Calculated properties

At the r2SCAN+SOC level, a LaPtPdIn(10-10) slab (P6_3mc, no. 186) (4.0 Å slab) shows a surface energy per unit area of 1.35 J m-2.

At the LDA level, a Mg dopant on a Bi site (Mg_Bi) (5-fold site) in UBi2 (P4/nmm, no. 129) (dopant: Mg, 12.5%) (remark: not the ground state) shows a density of states N(E) averaged over approximately E_F ± 0.4 eV of 2.558 states/eV per atom, a spin polarisation near the Fermi level of 77.16 %, a net spin magnetisation per cell of 9.568 μ_B and a maximum atom-resolved spin moment of 2.240 μ_B.

At the HISS level, an IrAsTe(001) slab (P2_13, no. 198) (6.2 Å slab) (remark: doubtful: it includes the strain energy of another functional's geometry) shows a surface energy per unit area of 1.22 J m-2.

According to r2SCAN, a Ta2WB2(100) slab (P4/mbm, no. 127) (15.2 Å slab) has a surface energy per unit area of 3.92 J m-2.